Simulation summary

Formula; Symmetry; System; Theory; Remark; Formation enthalpy [eV]
CoNiSi4; Pmmn, #59; neutral N interstitial, 24-atom simulation cell, with respect to the elemental phases; LDA; doubtful: it includes the strain energy of another functional's geometry; 0.98
TaW3Se8; P-6m2; neutral W vacancy (site 1 of 2), 36-atom cell, from the pure elements; PBE+D3(BJ); -; 4.96
ScInAlN3; P3m1; neutral In vacancy, 24-atom cell, from the pure elements; PET-OMat-S (machine-learned potential); -; 3.71
ScBi2AlO6; R3, #146; neutral Bi vacancy (site 2 of 2), 30-atom simulation cell, with respect to the elemental phases; MACE-MPA-0 (machine-learned potential); -; 4.73
YSc4N5; I4/m, #87; neutral Y vacancy, 40-atom simulation cell, with respect to the elemental phases; WC; doubtful: it includes the strain energy of another functional's geometry; 8.92
4H-carborundum; P6_3mc, #186; neutral C vacancy (site 1 of 2), C-rich limit, 32-atom supercell; PBEsol; -; 3.98
Al2CTe; R3m, #160; neutral Al vacancy (4-fold site), 28-atom simulation cell, with respect to the elemental phases; MS2; doubtful: it includes the strain energy of another functional's geometry; 1.90
HfZrCN; P3m1, #156; neutral Hf vacancy, 36-atom simulation cell, with respect to the elemental phases; r2SCAN; -; 6.35
NbReSi; P31m, #157; neutral Si vacancy (9-fold site), 27-atom simulation cell, with respect to the elemental phases; optB88-vdW; doubtful: it includes the strain energy of another functional's geometry; 1.76
C54 TiSi2; Fddd; neutral N interstitial, under +2.4% of biaxial strain in the (001) plane, 36-atom cell, Si-rich; AM05; doubtful: it includes the strain energy of another functional's geometry; 0.23
gallium monophosphide (GaP); R-3m, #166; neutral H interstitial, Ga-rich limit, 28-atom supercell; MACE-MPA-0 (machine-learned potential); -; 0.31
YSc2N3; P-3m1, #164; neutral Sc vacancy (site 2 of 3), 36-atom simulation cell, with respect to the elemental phases; PBE; -; 9.39
Rh6PbGe; P-6m2, #187; neutral Rh vacancy (site 1 of 2), 24-atom simulation cell, with respect to the elemental phases; PET-OMat-S (machine-learned potential); -; 0.83
TiPBr; P3m1, #156; neutral Ti-on-P antisite defect, 27-atom simulation cell, with respect to the elemental phases; PBE+D3(BJ); -; 1.26
YInO3; R32; neutral Y vacancy, 30-atom cell, from the pure elements; WC; doubtful: it includes the strain energy of another functional's geometry; 13.74
KPt2Se3; R-3m; neutral K vacancy, 24-atom cell, from the pure elements; r2SCAN; -; 3.17